Calculated properties

We ran r²SCAN on a (011)-oriented surface of BaNi₂Al₅ (Immm, orthorhombic) (terminated by Ba over Al and, on the other side, terminated by Al over Ni) and found that its average surface energy is 1.32 J/m^2 and its mean direction-averaged surface stress (tensile positive) is 0.4 N/m. When a (110)-oriented surface of Cu₂AlSe₂S (Cc, monoclinic) (terminated by Cu over Se and, on the other side, terminated by Se over Al and Se) is calculated with r²SCAN, the average surface energy is 0.55 J/m^2 and the mean direction-averaged surface stress (tensile positive) is 0.3 N/m. We ran r²SCAN on a (100)-oriented surface of cubic perovskite BaMoO₃ (terminated by BaO over MoO₂ and, on the other side, terminated by MoO₂ over BaO) and found that its average surface energy is 1.28 J/m^2 and its mean direction-averaged surface stress (tensile positive) is 3.1 N/m. When a (001)-oriented surface of La₂Ni₂Zn₃Al (Cm, monoclinic) (terminated by a half layer of Zn over Zn and La and, on the other side, terminated by a half layer of Zn over LaNi) is calculated with r²SCAN, the average surface energy is 1.28 J/m^2 and the mean direction-averaged surface stress (tensile positive) is 0.7 N/m. We ran r²SCAN on a (110)-oriented surface of Cu₇Ag (Fm3̄m, cubic) (terminated by 4 Cu over Cu₃Ag and, on the other side, terminated by Cu₃Ag over 4 Cu) and found that its average surface energy is 1.61 J/m^2 and its mean direction-averaged surface stress (tensile positive) is 1.7 N/m. When a (100)-oriented surface of cubic perovskite BaOsO₃ (terminated by OsO₂ over BaO and, on the other side, terminated by BaO over OsO₂) is calculated with r²SCAN, the average surface energy is 1.28 J/m^2 and the mean direction-averaged surface stress (tensile positive) is 8.8 N/m. We ran r²SCAN on a (100)-oriented surface of Sc₂RhCuGa₄ (Amm2, orthorhombic) (terminated by ScCu over Ga and, on the other side, terminated by Ga over Ga and ScRh) and found that its average surface energy is 1.65 J/m^2 and its mean direction-averaged surface stress (tensile positive) is 0.6 N/m. When the (0001) surface of 3R-MoSe2 (R3m) (ending in Se over Mo) is calculated with r2SCAN+rVV10, the average surface energy is 0.19 J/m^2, the energy per unit area to cleave the crystal is 23.7 meV Å⁻² and the mean direction-averaged surface stress (tensile positive) is 0.1 N/m. We ran r²SCAN on a (101̄1)-oriented surface of V₄GaAlN₂ (P6̄m2, hexagonal) (terminated by a half layer of N over Ga and, on the other side, terminated by a half layer of N over Al) and found that its average surface energy is 1.98 J/m^2 and its mean direction-averaged surface stress (tensile positive) is 1.4 N/m. We ran r²SCAN on a (0001)-oriented surface of Sc₄NiPt₂Zn (R3̄m, rhombohedral) (terminated by Zn over Sc and, on the other side, terminated by Sc over Pt) and found that its average surface energy is 1.42 J/m^2 and its mean direction-averaged surface stress (tensile positive) is 1.7 N/m. When a (100)-oriented surface of Sc₃AlO (Pm3̄m, cubic) (terminated by Sc₂O over ScAl and, on the other side, terminated by ScAl over Sc₂O) is calculated with r²SCAN, the average surface energy is 1.31 J/m^2 and the mean direction-averaged surface stress (tensile positive) is 2.1 N/m. When a (001)-oriented surface of YAuAl₃ (I4mm, tetragonal) (terminated by a half layer of Y over Al and, on the other side, terminated by a half layer of Y over Au) is calculated with r²SCAN, the average surface energy is 1.64 J/m^2 and the mean direction-averaged surface stress (tensile positive) is 0.5 N/m.